The (100) surface of InAlO3 [C2/m] (18.9 Å film) was studied in DFT (PBEsol), where its surface energy σ equals 0.50 J m-2. CuCd2ScS4 [I-42m] was studied in DFT (PBEsol), where its direction-averaged hole mass mh (harmonic mean) equals 1.923 m_e and its highest Gamma-point phonon wavenumber of the calculated cell equals 343.8 cm-1. Within DFT-LDA, a neutral Zn vacancy (site 4 of 4) in MgZn4S4Se [Cm] (30-atom cell, from the pure elements) (remark: doubtful: it includes the strain energy of another functional's geometry) is found to have an E_f of 4.17 eV. the (010) orthorhombic ordered W0.5Mo0.5 surface [#65] (film thickness 8.9 Å) was studied in DFT (PBEsol), where its workfunction equals 4.83 eV. monoclinic Nb2Ta4CN2 [#5] was studied in DFT (PBEsol), where its calculated E_gap equals 0.00 eV. Pt incorporated on the Ru sublattice (PtRu) in tetragonal Al2Ru2LaB [#123] (substituted fraction x = 1/8) was studied in DFT (PBEsol), where its a-axis length equals 4.173 angstrom, its c lattice constant equals 5.676 angstrom, its doped-site bond distance d_avg, averaged over the 2 nearest neighbours equals 2.130 angstrom and its volume change per atom equals 0.349 %. Within DFT (PBEsol), tetragonal TiZrHf2O8 [#111] is found to have a D_calc of 8.151 g/cc, an average nearest-neighbor distance ⟨dNN⟩ of 1.989 angstrom, an a-axis length of 5.024 angstrom, a c lattice constant of 5.037 angstrom, a mean interatomic distance between zirconium and its 4 nearest neighbouring atoms of 2.099 angstrom and a mean interatomic distance between titanium and its 4 nearest neighbouring atoms of 1.860 angstrom. Within RPBE, Sn incorporated on the Ga sublattice (SnGa) in rhombohedral AlGaSc2O6 [#146] (substituted fraction x = 1/4) is found to have a total spin moment per cell of 1 μB and a largest atomic spin magnetic moment of 0.263 μB. monoclinic GaAl2In3S3Se3 [#8] was studied in PET-OMat-S+D3(BJ) (machine-learned potential), where its E_f equals -0.61 eV per atom. Within DFT (PBEsol), neutral interstitial H (H_i) in orthorhombic Si [#63] (biaxially strained by +1% in the (11-20) plane, cell of 32 atoms) is found to have a maximum atomic displacement in the host lattice of 0.445 angstrom. the (11-20) rhombohedral Si2CGe surface [#160] (film thickness 6.9 Å) was studied in DFT (PBE), where its average nearest-neighbor distance ⟨dNN⟩ equals 2.015 angstrom, its film thickness (nucleus to nucleus) equals 6.813 angstrom and its shortest interatomic contact equals 1.846 angstrom. Within r2SCAN+D3(BJ), a neutral Se monovacancy (VSe) in monoclinic ordered MoSe0.5Te1.5 [#11] (24-site supercell, all Δμ = 0 relative to the elemental phases) is found to have an E_f of 3.57 eV. Within PBE+D3(BJ), a sheet of 1T-TiSe2 [P-3m1] (1 layer) is found to have an average nearest-neighbor distance ⟨dNN⟩ of 2.548 angstrom, a z_max − z_min of the atomic positions of 3.134 angstrom and an a-axis length of 3.480 angstrom. tetragonal SnCsI2Cl [#123] was studied in r2SCAN meta-GGA, where its atomic volume equals 43.7 Å3/atom. Within r2SCAN meta-GGA, Al incorporated on the Zn sublattice (AlZn) (site 3 of 3) in orthorhombic ordered Mg0.375Zn0.625Te [#25] (substituted fraction x = 1/10) is found to have an a-axis length of 4.461 angstrom, a b lattice parameter of 17.81 angstrom, a c lattice constant of 6.203 angstrom, a doped-site bond distance d_avg, averaged over the 4 nearest neighbours of 2.689 angstrom and a volume change per atom of 1.091 %. Within HSE06 hybrid DFT, rhombohedral HgCdSSe [#160] is found to have a calculated smallest valence-to-conduction band gap at the same k-point of 0.681 eV. Within TPSS, a (11-20) thin film of PtK2C2 (≈10-Å-thick layer with the outermost K substituted by Rb, indices in the ordered crystal's lattice basis) is found to have an ionization potential (IP) of 1.84 eV. the (100) monoclinic La4N3H3 surface [#10] (film thickness 12.0 Å) was studied in PET-OMAD-S (machine-learned potential), where its surface energy σ equals 0.50 J m-2. the (100) orthorhombic HgCd2SSe2 surface [#44] (film thickness 8.5 Å) was studied in PBE+D3(BJ) (remark: doubtful: it includes the strain energy of another functional's geometry), where its surface energy σ equals 0.42 J m-2. A neutral S monovacancy (VS) in trigonal In4Te2SeS [#156] (32-site supercell, all Δμ = 0 relative to the elemental phases) was studied in PET-OMat-S+D3(BJ) (machine-learned potential), where its E_f equals 2.58 eV. the (100) monoclinic Mo2WNb2 surface [#12] (film thickness 6.5 Å) was studied in revPBE, where its DOS near EF (about ±0.2 eV) equals 0.963 states/eV per atom. the (11-20) rhombohedral GaInS3 surface [#161] (film thickness 6.4 Å) was studied in DFT (PBEsol), where its ionization potential (IP) equals 6.17 eV. the (100) beta-Sn surface [#141] (film thickness 14.8 Å) was studied in DFT-LDA (remark: doubtful: it includes the strain energy of another functional's geometry), where its surface energy σ equals 0.61 J m-2. Experimentally, Sn (I41/amd) has a mean surface energy of 0.673 J/m² (at melting point, in vacuum, zero creep). Within DFT-LDA, an atomically thin sheet of trigonal ZrSSe [#156] (3-layer-thick film) (remark: doubtful) is found to have an ionization potential (IP) of 5.90 eV.